Pt3La2Ge (Pmm2, No. 25), (110) face by r2SCAN -> workfunction 3.29 eV
Li3Nb6O11 (P-3m1), (0001) surface by r2SCAN -> workfunction 3.28 eV
Sn4Ag (Ccce, No. 68), (130) face by r2SCAN -> workfunction 4.13 eV
WErC2 (Pnma, No. 62), (103) face by r2SCAN -> workfunction 3.53 eV
LaNi4Pt (Cmmm), (221) surface by r2SCAN -> workfunction 3.70 eV
Ta2Ge (Pnma, No. 62), (101) face by r2SCAN -> workfunction 4.24 eV
NaBa4Cd3 (P4/mmm), (001) surface by r2SCAN -> workfunction 2.55 eV
Ca5GeSi2 (I4/mcm), (112) surface by r2SCAN -> workfunction 2.28 eV
ZnNiCa (P-62m, No. 189), (0001) face, treated as non-magnetic by r2SCAN -> workfunction 2.62 eV
InCu3 (P6_3/mmc, No. 194), (10-10) face by r2SCAN -> workfunction 4.34 eV
ZnCo4 (I4/m, No. 87), (121) face by r2SCAN -> workfunction 4.86 eV
W5Ge3 (I4/mcm, No. 140), (110) face by r2SCAN -> workfunction 4.70 eV
body-centered tetragonal elemental tin (I4/mmm, No. 139), (001) face by r2SCAN -> workfunction 4.10 eV; vs experimental value: Sn (phase not stated): work function = 4.42 eV (polycrystal, less well substantiated, contact potential difference)
AgCa2Si3 (Fmmm, No. 69), (111) face by r2SCAN -> workfunction 3.42 eV
Sc3GeS2 (Immm, No. 71), (105) face by r2SCAN -> workfunction 3.19 eV
WGe2 (Pnma), (103) surface by r2SCAN -> workfunction 4.60 eV
AlAu4Cu5 (P-1, No. 2), (02-1) face by r2SCAN -> workfunction 4.93 eV
MnZr5Sb2 (I4/mcm, No. 140), (110) face by r2SCAN -> workfunction 3.87 eV
MnTi3 (Immm, No. 71), (010) face, treated as non-magnetic by r2SCAN -> workfunction 4.26 eV
Mg4BaSi3 (P4/mmm, No. 123), (112) face by r2SCAN -> workfunction 3.62 eV
CoTmSi2 (Cmcm, No. 63), (001) face, treated as non-magnetic by r2SCAN -> workfunction 4.22 eV
Ir3Ni (I4/mmm, No. 139), (112) face by r2SCAN+rVV10 -> workfunction 5.44 eV
Cu3CaS3 (R-3, No. 148), (11-26) face by r2SCAN -> workfunction 5.14 eV
A15 SnTa3, (100) face by r2SCAN -> workfunction 4.03 eV